sodium azide [I4/mcm], element: Na by PBEsol, harmonic → PBEsol rms displacement of Na along one axis at 298 K 0.154 Å